Compound, Case, Theory, Remark, Distance between the nickel solute and its closest aluminum neighbor [Å], Distance between the nickel solute and its closest copper neighbor [Å], Bader partial charge of the Ni impurity atom [e], Voronoi atomic volume of segregated Ni [Å^3]
nickel substituted for aluminum at the (101)[010] symmetrical tilt grain boundary in theta-CuAl₂, "most stable site, one solute atom per 0.92 nm²", r2SCAN, a lower structure of the clean boundary exists, 2.37, 2.51, -2.05, 12.8